DFT results

Compound	Symmetry	Theory	Result	measured
K2Pb2O3	I213, No. 199	r²SCAN+rVV10	density 6.17 g/cm³; energy above competing phases -56 meV/atom; cohesive energy 3.82 eV/atom	density = 5.98 g/cm³ (cubic)
Sc3Au5	P4/mmm	r²SCAN	density 12.50 g/cm³; energy above competing phases 9 meV/atom; cohesive energy 4.51 eV/atom; states at Fermi level 0.45 per eV per atom	-
RbAuO2	Cmcm, No. 63	r²SCAN	density 6.02 g/cm³; energy above competing phases -114 meV/atom; cohesive energy 3.32 eV/atom	density = 6.2 g/cm³ (KCuO2 type, X-ray diffraction)
SeF6	R-3, No. 148	r²SCAN+rVV10	density 3.57 g/cm³; energy above competing phases -464 meV/atom; cohesive energy 2.95 eV/atom	-
NaBiO2	C2/c, No. 15	r²SCAN	density 7.06 g/cm³; energy above competing phases -19 meV/atom; cohesive energy 3.74 eV/atom	-
LaCu7O12	Im-3, No. 204	r²SCAN+U	density 6.62 g/cm³; energy above competing phases 83 meV/atom	-
NaLi2Cu3As2	R-3m, No. 166	r²SCAN	density 4.59 g/cm³; energy above competing phases 21 meV/atom; cohesive energy 3.12 eV/atom	-
LiTaO3	R-3c, No. 167	r²SCAN+U	density 7.39 g/cm³	LiTaO3 (3m, R3c): density = 7.45 g/cm³ (single crystal)
PrPd2P2	I4/mmm, No. 139	r²SCAN	density 7.97 g/cm³; energy above competing phases 23 meV/atom; states at Fermi level 0.28 per eV per atom	-
rutile-type MgH2	-	r²SCAN	density 1.45 g/cm³; cohesive energy 2.39 eV/atom	density = 1.45 g/cm³, cohesive energy = 658.3 kJ/mol, or 2.274 eV per atom (enthalpy of atomisation at 298 K)
Fe5Ga2Si	I4/mmm, No. 139	r²SCAN	density 7.58 g/cm³; energy above competing phases 46 meV/atom; cohesive energy 4.33 eV/atom; states at Fermi level 0.54 per eV per atom	-
BiTh2N2	I4/mmm, No. 139	r²SCAN	density 9.94 g/cm³; energy above competing phases -171 meV/atom; cohesive energy 6.47 eV/atom; states at Fermi level 0.16 per eV per atom	density = 10.3 g/cm³ ((Na0.25Bi0.75)2O2Cl type, X-ray density)
CsNa2F3	Immm, No. 71	r²SCAN	density 3.78 g/cm³; energy above competing phases 28 meV/atom; cohesive energy 3.80 eV/atom	-
Sr3Ni2O6	I4/mmm, No. 139	r²SCAN	density 5.51 g/cm³; energy above competing phases 38 meV/atom; cohesive energy 5.05 eV/atom; states at Fermi level 0.22 per eV per atom	-
ordered ZnSe0.5S0.5	R3m, No. 160	r²SCAN	density 4.75 g/cm³; energy above competing phases 13 meV/atom; cohesive energy 3.01 eV/atom	-
CdIn2GeN4	I-42m, No. 121	r²SCAN+rVV10	density 6.88 g/cm³; energy above competing phases 12 meV/atom; cohesive energy 3.88 eV/atom	-
orthorhombic MgSiN2	Pna21	r²SCAN+rVV10	density 3.16 g/cm³; energy above competing phases -187 meV/atom; cohesive energy 5.48 eV/atom	density = 3.12 g/cm³ (X-ray density, X-ray powder diffraction)
Mg3Ni7As4	C2/m, No. 12	r²SCAN	density 6.77 g/cm³; energy above competing phases 19 meV/atom; cohesive energy 3.89 eV/atom; states at Fermi level 0.54 per eV per atom	-
KCoN	P21/c	r²SCAN	density 3.36 g/cm³; cohesive energy 3.51 eV/atom	-
Mo2N	I41/amd, No. 141	PBEsol	density 9.68 g/cm³; energy above competing phases 16 meV/atom; states at Fermi level 0.75 per eV per atom	density = 9.3 g/cm³ (β, tetragonal)
rocksalt CaO	-	r²SCAN	density 3.38 g/cm³; energy above competing phases -965 meV/atom; cohesive energy 5.68 eV/atom	density = 3.4 g/cm³ (298 K), cohesive energy = 1062.5 kJ/mol (298.15 K, enthalpy of atomisation at 298 K)
MnAlB4	P6/mmm	r²SCAN	density 4.14 g/cm³; energy above competing phases 25 meV/atom; cohesive energy 5.45 eV/atom; states at Fermi level 0.19 per eV per atom	-
ordered AgTe0.5S1.5	Cc, No. 9	r²SCAN	density 5.14 g/cm³; energy above competing phases -15 meV/atom; cohesive energy 2.90 eV/atom	-
CaMg2Bi2	P-3m1	r²SCAN+rVV10	density 5.68 g/cm³; energy above competing phases -94 meV/atom; cohesive energy 2.88 eV/atom	density = 5.8 g/cm³ (Al2CaSi2 type, direct density measurement)